Computed values

PBEsol gives trigonal SnTiScN (P3̄m1) an elastic constant C33 of 257.5 GPa, an elastic constant C44 of 85.39 GPa, a Poisson's ratio (Hill average) of 0.233, a longitudinal speed of sound in a polycrystal of 6.366 km/s, a transverse speed of sound in a polycrystal of 3.757 km/s and an elastic Debye temperature of 499.4 K.

HSE06 predicts that trigonal Ir₂RuSi₂ (P3̄m1) has an elastic constant C33 of 317.7 GPa, an elastic constant C44 of 156.6 GPa, a Poisson's ratio (Hill average) of 0.309, a longitudinal speed of sound in a polycrystal of 5.666 km/s, a transverse speed of sound in a polycrystal of 2.978 km/s and an elastic Debye temperature of 413.2 K.

vdW-DF3-opt2 predicts that tetragonal CaCs₂I₂Cl₂ (I4/mmm) has an elastic constant C33 of 36.01 GPa, an elastic constant C44 of 2.91 GPa, a highest zone-centre vibration of the computed cell of 248.9 cm⁻¹, a Poisson's ratio (Hill average) of 0.335, a longitudinal speed of sound in a polycrystal of 2.597 km/s and a transverse speed of sound in a polycrystal of 1.293 km/s.

PBEsol gives D1a Ni₄Mo an elastic constant C33 of 334.4 GPa, an elastic constant C44 of 144.8 GPa, a Poisson's ratio (Hill average) of 0.323, a longitudinal speed of sound in a polycrystal of 6.280 km/s, a transverse speed of sound in a polycrystal of 3.209 km/s and an elastic Debye temperature of 478.2 K.

PBEsol gives tetragonal HfNb₃CN₃ (P4mm) an elastic constant C33 of 638.1 GPa, an elastic constant C44 of 106.8 GPa, a Poisson's ratio (Hill average) of 0.272, a longitudinal speed of sound in a polycrystal of 7.405 km/s, a transverse speed of sound in a polycrystal of 4.147 km/s and an elastic Debye temperature of 620.2 K.

PBEsol gives tetragonal BiHfMg (P4/nmm) an elastic constant C33 of 135.9 GPa, an elastic constant C44 of 24.66 GPa, a Poisson's ratio (Hill average) of 0.281, a longitudinal speed of sound in a polycrystal of 3.466 km/s, a transverse speed of sound in a polycrystal of 1.911 km/s and an elastic Debye temperature of 221.6 K.

PBEsol gives hexagonal GaTi₄C₂S (P6̄m2) an elastic constant C33 of 312.2 GPa, an elastic constant C44 of 137.0 GPa, a Poisson's ratio (Hill average) of 0.189, a longitudinal speed of sound in a polycrystal of 8.121 km/s, a transverse speed of sound in a polycrystal of 5.030 km/s and an elastic Debye temperature of 707.1 K.

LDA predicts that trigonal Pb₂AlYMg (P3m1) has an elastic constant C33 of 90.82 GPa, an elastic constant C44 of 31.12 GPa, a Poisson's ratio (Hill average) of 0.289, a longitudinal speed of sound in a polycrystal of 3.641 km/s, a transverse speed of sound in a polycrystal of 1.982 km/s and an elastic Debye temperature of 221.9 K.